{"formula": "tetragonal (P42/nmc) ZrO2 with Sn on 12.5% of the cation sites", "case": "stress-free, one quasi-random Zr28Sn4O64 cell", "xc": "r2SCAN+rVV10", "Sn effective coordination number": 5.5, "average bond distance of Sn to its bonded neighbors [angstrom]": 2.055, "Zr effective coordination number": 6.4, "average bond distance of Zr to its bonded neighbors [angstrom]": 2.142, "O effective coordination number": 3.1, "average bond distance of O to its bonded neighbors [angstrom]": 2.132}
{"formula": "Ga-doped, O-deficient tetragonal Hf0.5Zr0.5O2 (P42/nmc) with Ga on 6.25% of cation sites and compensating vacancies on 1.56% of O sites", "case": "-1% biaxial strain relative to the polar phase's (001) plane, lowest-energy orientation for this phase, one Hf15Zr15Ga2O63 SQS cell", "xc": "r2SCAN+rVV10", "remark": "not checked against measurements", "shortest edge length of the pseudo-cubic unit cell [angstrom]": 4.977, "intermediate pseudocubic lattice parameter [angstrom]": 5.076, "largest of the three pseudocubic cell lengths [angstrom]": 5.191}
{"formula": "isolated slab of 8 cation layers cleaved from bulk rutile TiO2 (P42/mnm) along the (110) plane", "case": "clean surface", "xc": "one-shot HSE06 on r2SCAN+rVV10 orbitals and geometries", "remark": "not checked against measurements; one-shot gaps come out too wide in this compound; the k-mesh can miss a band edge", "electron affinity averaged over both surfaces [eV]": 4.36, "computed bandgap (counting any surface states) [eV]": 3.91}
{"formula": "reaction Ir(MeCp)(chd)* → Ir(cyclo[CH2CHCHCHCHCH])(MeCp)* + H* on Ir(111)", "case": "chd: 1,3-cyclohexadiene", "xc": "harmonic transition-state theory on optB88-vdW//rev-vdW-DF2", "remark": "the same calculation in rev-vdW-DF2 missed its lab check on barriers", "log10(k1/s⁻¹), forward step, T = 200 °C": 9.0, "log10(k1/s⁻¹), forward step, T = 300 °C": 9.8, "log10(k1/s⁻¹), forward step, T = 400 °C": 10.4, "log10 of the reverse rate constant in s⁻¹ at 300 °C, per site at unit coverages": -12.3, "log10 of the reaction probability per gas-surface collision at 300 °C": 0.0}